Calculated properties

TiAs2O6F2 (space group P-3) / G0W0+BSE / lowest direct exciton binding energy 1.519 eV / lowest bright exciton energy 4.145 eV / BSE refractive index at 589 nm 1.917
MgB2SeS3 (space group Cm, #8), (100)-plane biaxial strain: +2.25%, cell clamped out of plane / HSE06+BSE / lowest direct exciton binding energy 0.287 eV / BSE refractive index at 589 nm 2.438
TlK2PO4 (space group I-42m, #121) / HSE06+BSE / lowest direct exciton binding energy 1.217 eV / lowest bright exciton energy 3.572 eV / BSE refractive index at 589 nm 1.951
Li6PO5I (space group F-43m, #216) / HSE06+BSE / lowest direct exciton binding energy 0.710 eV / lowest bright exciton energy 6.222 eV / BSE refractive index at 589 nm 1.855
NbScSr2O6 (space group C2/m, #12) / HSE06+BSE / lowest direct exciton binding energy 0.588 eV / BSE refractive index at 589 nm 2.280
Rb4SeSO6 (space group P3m1, #156) / HSE06+BSE / lowest direct exciton binding energy 1.852 eV / lowest bright exciton energy 4.112 eV / BSE refractive index at 589 nm 1.734
KO (space group P42/mnm, #136) / HSE06+BSE / lowest direct exciton binding energy 2.408 eV
Mg2SrTeO6 (space group R-3, #148), pressure: 5 GPa / G0W0+BSE / lowest direct exciton binding energy 1.337 eV / lowest bright exciton energy 6.180 eV / BSE refractive index at 589 nm 1.798
LuCaNaH6 (space group P-6, #174) / HSE06+BSE (remark: doubtful) / lowest direct exciton binding energy 0.493 eV / lowest bright exciton energy 4.232 eV / BSE refractive index at 589 nm 2.342
ReK2RbO4 (space group I-4, #82), pressure: 15 GPa / G0W0+BSE / lowest direct exciton binding energy 2.413 eV / lowest bright exciton energy 3.534 eV
tetragonal BaO2, -1.5% (110) biaxial strain / G0W0+BSE / lowest direct exciton binding energy 0.609 eV / BSE refractive index at 589 nm 1.869 [observed: unstrained BaO2 (I4/mmm): refractive index 1.775 (at 589 nm, middle principal value)]
scheelite-type CaMoO4 (space group I41/a), +2% biaxial strain in the (110) plane / HSE06+BSE / lowest direct exciton binding energy 1.393 eV / lowest bright exciton energy 3.782 eV / BSE refractive index at 589 nm 2.093 [observed: unstrained CaMoO4 (powellite, tetragonal, I41/a): refractive index 1.974 (at 589 nm)]